Simulation summary

La2MnIr3P4 in P-4m2, Ti substitutional on Mn, 1-in-4 replacement; DFT-PBEsol; N(E) within ~0.4 eV of E_F 0.509 states/eV per atom; degree of spin polarisation around E_F -8.45 %; total magnetization of the cell 8.672 μ_B; maximum spin magnetic moment on a single atom 2.725 μ_B
V5MoFe2 in I4/mmm; DFT-PBEsol; N(E) within ~0.4 eV of E_F 0.810 states/eV per atom; Hill shear modulus 101.0 GPa; modulus of elasticity (Hill average) 265.7 GPa; elastic stiffness coefficient c11 448.6 GPa; elastic stiffness coefficient c12 131.5 GPa; elastic stiffness coefficient c13 139.4 GPa
Ca4Ir in Pm-3m, Co substitutional on Ir, 1-in-8 replacement; DFT (r2SCAN); N(E) within ~0.4 eV of E_F 0.632 states/eV per atom
Hf4MoGe3 in C2/c; optB88-vdW; N(E) within ~0.4 eV of E_F 0.539 states/eV per atom
Y3PtAg2 in P4/mmm; MN15-L; N(E) within ~0.4 eV of E_F 0.835 states/eV per atom
Mg4NiZn in Fmmm, Sn substituting for Zn, 1 in 4; DFT-PBEsol; N(E) within ~0.4 eV of E_F 0.398 states/eV per atom
Ti3Cu4 in I4/mmm, Cd substitutional on Ti (10-fold site), 1-in-15 replacement; r²SCAN+rVV10; N(E) within ~0.4 eV of E_F 0.492 states/eV per atom; degree of spin polarisation around E_F 1.11 %; total magnetization of the cell 0.916 μ_B; maximum spin magnetic moment on a single atom 0.192 μ_B
LaYP2 in R-3m, neutral Y vacancy, 28-atom cell; DFT-PBEsol; N(E) within ~0.4 eV of E_F 0.452 states/eV per atom
Ta2WSn in Ama2; hybrid DFT (HSE06); N(E) within ~0.4 eV of E_F 0.313 states/eV per atom
W2MoVS8 in Imm2, neutral S vacancy (site 4 of 4), 24-atom cell; DFT (LDA); N(E) within ~0.4 eV of E_F 0.292 states/eV per atom; total magnetization of the cell 0.002 μ_B; maximum spin magnetic moment on a single atom 0.001 μ_B
Ta2Si in I4/mcm, Re substitutional on Si, 1-in-8 replacement; DFT (LDA); N(E) within ~0.4 eV of E_F 0.674 states/eV per atom
In5Se6 in C2/m; DFT-PBEsol; N(E) within ~0.4 eV of E_F 0.244 states/eV per atom
MnCo7 in Fm-3m, neutral Co vacancy (next to 10 Co and 2 Mn), 32-atom cell; DFT (r2SCAN); N(E) within ~0.4 eV of E_F 0.724 states/eV per atom; degree of spin polarisation around E_F -59.05 %; total magnetization of the cell 62.62 μ_B; maximum spin magnetic moment on a single atom 3.487 μ_B
Ca2Rh4InSb3 in C222, Cd substitutional on Sb (5-fold site), 1-in-9 replacement; r²SCAN+SOC; N(E) within ~0.4 eV of E_F 0.545 states/eV per atom
Ba5Ga2Al3Sn in P-6m2, Tl substitutional on Ga, 1-in-6 replacement; HISS; N(E) within ~0.4 eV of E_F 0.328 states/eV per atom
full-Heusler ZrRu2Sn, In substitutional on Sn, 1-in-8 replacement; r²SCAN+SOC; N(E) within ~0.4 eV of E_F 0.242 states/eV per atom